According to HISS, interstitial O in amorphous InGaZnO4 (cooled at 270 K/ps) (at a site where it rests at charge 0 as a peroxide ion, with O bonded to Zn at 1.94 Å, Zn at 1.98 Å, and O bonded to Zn at 1.93 Å, In at 2.15 Å, Fermi level at the conduction band minimum, against ½O2) (remark: a learned potential made the glass; not checked against measurements, and a related check on crystals missed; one site in one model; includes a lasting rearrangement of the glass) has an E_form, charge state -2 of -1.45 eV. At the HSE06 ΔSCF level, an O atom (bonded to 2 Zn at 1.89 to 1.96 Å and 1 In at 2.01 Å; 4.7 Å from the defect's centre; 6.3 Å into the amorphous InGaZn4O7 from the interface) at N on O's site with added H (charge 0; 6.8 Å into the amorphous InGaZn4O7 from the interface) in a stack of amorphous Al2O3/amorphous InGaZn4O7 heterostructure (remark: atoms' shifts narrowly missed their lab check; one small model of the interface; includes a wider rearrangement of the stack) shows a ΔEB(O 1s) relative to the same atom in the defect-free system of -0.18 eV. At the HSE06 on r2SCAN geometries level, an O atom (bonded to 4 In; 3.70 Å from the defect) at interstitial H (charge -1; as a hydroxyl; nearest metals In at 2.5 Å, In at 2.6 Å, In at 2.6 Å, In at 2.7 Å and In at 3.0 Å) in amorphous In2O3 (remark: such values missed their lab check; a learned potential made the glass; it may ionize in a larger cell; metals trap two of the electrons, and in HSE06 such forms are almost never as stable as charge +1; includes a lasting rearrangement of the glass) shows a NQCC C_Q for ¹⁷O of 3.12 MHz. According to PBEsol + non-self-consistent spin-orbit coupling on rescaled r2SCAN geometries, a self-supporting film (orientation (112), thickness 1.13 nm) of NbAs [I4_1md] (10-atomic-layer slab, asymmetric termination, ordered N adsorption on the Nb-terminated top side at a coverage of 3.2 × 10¹⁴ atoms/cm²) (remark: functionals differ widely on its moments) has a N(EF) per atom of the conductor of 0.511 states/(eV atom). At the r2SCAN+rVV10 level, the etch step (*Ge)GeH3 + *Ge-H → *Ge + *Ge + GeH4(g) (GeH4 leaving, with a neighbour's H; once the site has reacted with 2 H2) on H-terminated Ge(111) (one H per surface Ge atom) (1.25 nm² slab model) (remark: may include the relief of strain in an etched pit) shows a zero-point energy change of reaction, to the separated products of -0.07 eV. At the DFT (r2SCAN) level, a Zn atom (bonded to 4 O; 3.50 Å from the defect) at interstitial H (charge -1; as a hydroxyl; nearest metals Ga at 2.5 Å, Zn at 2.6 Å, Ga at 2.7 Å, Zn at 2.7 Å and Zn at 2.9 Å) in Ga-Zn-O in the amorphous phase (Ga:Zn at. ratio 2:1) (remark: such values missed their lab check; a learned potential made the glass; metals trap two of the electrons; includes a lasting rearrangement of the glass) shows a QCC C_Q for Zn-67 of 10.7 MHz and an electric-field-gradient (EFG) asymmetry η of 0.37. According to DFT (r2SCAN), an O atom (bonded to 1 Ga and 3 Zn at 1.86 to 2.11 Å) in Ga-Zn-O in the amorphous phase (Ga:Zn at. ratio 1:2) (no defects, quench #3) (remark: such values missed their lab check; a learned potential made the glass; the sign means little, as η is near 1) has a NQCC C_Q for ¹⁷O of -3.39 MHz and an electric-field-gradient (EFG) asymmetry η of 0.93. At the RPBE//r2SCAN+rVV10 level, the reaction Sn(CF3COO)* + F* + CF3COOH(g) → Sn(CF3COO)2* + HF(g) at a top Sn atom (originally bonded to 6 F) on SnF4 surface with (001) orientation (A = 1.65 nm² per surface cell) (remark: not checked against measurements; a state may be metastable) shows a reaction energy of ligand uptake of 0.02 eV.